Computed values

According to transition-state theory on HSE06-D3(BJ)//r²SCAN+rVV10 with a ωB97M-V cluster correction, the etch step (*O)3Si(CH3) + HF(g) + NH3(g) → (*O)3SiF + CH4(g) + NH3(g) (HF replacing CH3, with NH3 as the proton's relay) on a-SiO2 (4.1 Si-CH3/nm²) (reacting Si initially has nearest neighbors O at 1.62, 1.64 and 1.67 Å and C at 1.85 Å and loses its bond to the one at 1.85 Å, 1.45 nm² cell) (remark: r2SCAN+rVV10 missed its lab check on barriers; a lower path may exist; may include the release of crowding strain; one patch of a glass that a learned potential made; one site of one small amorphous model) has a log10 of the rate constant in s⁻¹ for reaction from the adsorbed state at 25 °C of -26.7, a log10 of the rate constant in s⁻¹ for reaction from the adsorbed state at 250 °C of -10.5 and a log10 of the rate constant in s⁻¹ for reaction from the adsorbed state at 600 °C of -1.8. At the transition-state theory on ωB97M-V//r²SCAN+rVV10 with a CCSD(T) cluster correction level, the etch step (*Si)SiF3 + HF(g) + HF(g) → *SiH + HF(g) + SiF4(g) (HF breaking the last Si-Si back bond, with a second HF as the proton's relay; once the site has reacted with 2 HF) on Si(111) with every top Si atom bearing a single H (1.15 nm² slab cell) (remark: r2SCAN+rVV10 missed its lab check on barriers) shows a log10 of the rate constant (s⁻¹) from the adsorbed state at 25 °C of -19.7, a log10 of the rate constant (s⁻¹) from the adsorbed state at 250 °C of -6.1 and a log10 of the rate constant (s⁻¹) from the adsorbed state at 600 °C of 1.1.